First-principles data

F dopant at the O site of amorphous In-Zn-O with cation ratio In:Zn = 1:3, at an O site originally bonded to Zn at 1.96 Å, Zn at 1.96 Å, Zn at 2.00 Å, Zn at 2.05 Å | DD-PBE0 (remark: a learned potential made the glass; not checked against measurements; one site in one model) | reaction energy of filling the O vacancy (negative if favourable) (from ½F2, charge 0 when empty and +1 when filled, Fermi level at the conduction band minimum) -4.58 eV | reaction energy of filling the O vacancy (negative if favourable) (from ½F2, charge +2 when empty and +1 when filled, Fermi level at the conduction band minimum) -5.21 eV
N_O in a-InGaZnO4, at an O site originally bonded to Ga at 1.89 Å, Ga at 1.89 Å, In at 2.20 Å | DD-PBE0 (remark: a learned potential made the glass; not checked against measurements, and a related check on crystals missed; one site in one model) | reaction energy of filling the O vacancy (negative if favourable) (from ½N2, charge 0 when empty and -1 when filled, Fermi level at the conduction band minimum) -0.45 eV | reaction energy of filling the O vacancy (negative if favourable) (from ½N2, charge +2 when empty and -1 when filled, Fermi level at the conduction band minimum) -0.45 eV
one F atom replacing one O atom in amorphous In-Ga-Zn oxide (In:Ga:Zn atomic ratio 1:3:6), at an O site originally bonded to Ga at 1.82 Å, Ga at 1.90 Å, Zn at 2.02 Å | DD-PBE0 (remark: a learned potential made the glass; not checked against measurements; one site in one model) | reaction energy of filling the O vacancy (negative if favourable) (from ½F2, charge 0 when empty and +1 when filled, Fermi level at the conduction band minimum) -3.77 eV | reaction energy of filling the O vacancy (negative if favourable) (from ½F2, charge +2 when empty and +1 when filled, Fermi level at the conduction band minimum) -5.30 eV
N on O's site in amorphous Ga2O3, at an O site originally bonded to Ga at 1.81 Å, Ga at 1.89 Å, Ga at 1.90 Å | DD-PBE0 (remark: a learned potential made the glass; not checked against measurements, and a related check on crystals missed; one site in one model) | reaction energy of filling the O vacancy (negative if favourable) (from ½N2, charge 0 when empty and -1 when filled, Fermi level at the conduction band minimum) -0.92 eV | reaction energy of filling the O vacancy (negative if favourable) (from ½N2, charge +2 when empty and -1 when filled, Fermi level at the conduction band minimum) -5.06 eV
N dopant at the O site of amorphous Ga-Zn-O with cation ratio Ga:Zn = 2:1, at an O site originally bonded to Ga at 1.89 Å, Ga at 1.93 Å, Ga at 1.96 Å | r2SCAN (remark: a learned potential made the glass; not checked against measurements, and a related check on crystals missed; one site in one model; includes a lasting rearrangement of the glass) | reaction energy of filling the O vacancy (negative if favourable) (from ½N2, charge 0 when empty and -1 when filled, Fermi level at the conduction band minimum) -1.02 eV | reaction energy of filling the O vacancy (negative if favourable) (from ½N2, charge +2 when empty and -1 when filled, Fermi level at the conduction band minimum) -0.19 eV
F dopant at the O site of amorphous In-Ga-O with cation ratio In:Ga = 1:2, at an O site originally bonded to Ga at 1.85 Å, In at 2.12 Å, In at 2.19 Å, Ga at 2.21 Å | r2SCAN (remark: a learned potential made the glass; not checked against measurements; one site in one model) | reaction energy of filling the O vacancy (negative if favourable) (from ½F2, charge 0 when empty and +1 when filled, Fermi level at the conduction band minimum) -4.46 eV | reaction energy of filling the O vacancy (negative if favourable) (from ½F2, charge +2 when empty and +1 when filled, Fermi level at the conduction band minimum) -4.83 eV
one Cl atom replacing one O atom in amorphous In-Ga-Zn oxide (In:Ga:Zn atomic ratio 1:4:1), at an O site originally bonded to Ga at 1.83 Å, Ga at 1.87 Å, In at 2.25 Å | HSE06 (relaxed in HSE06) (remark: a learned potential made the glass; not checked against measurements; one site in one model) | reaction energy of filling the O vacancy (negative if favourable) (from ½Cl2, charge 0 when empty and +1 when filled, Fermi level at the conduction band minimum) -1.89 eV | reaction energy of filling the O vacancy (negative if favourable) (from ½Cl2, charge +2 when empty and +1 when filled, Fermi level at the conduction band minimum) -2.81 eV
one F atom replacing one O atom in amorphous In-Ga-Zn oxide (In:Ga:Zn atomic ratio 2:1:2), at an O site originally bonded to Ga at 1.80 Å, Zn at 1.96 Å, In at 2.10 Å | HSE06 (remark: a learned potential made the glass; not checked against measurements; one site in one model) | reaction energy of filling the O vacancy (negative if favourable) (from ½F2, charge 0 when empty and +1 when filled, Fermi level at the conduction band minimum) -3.80 eV | reaction energy of filling the O vacancy (negative if favourable) (from ½F2, charge +2 when empty and +1 when filled, Fermi level at the conduction band minimum) -4.27 eV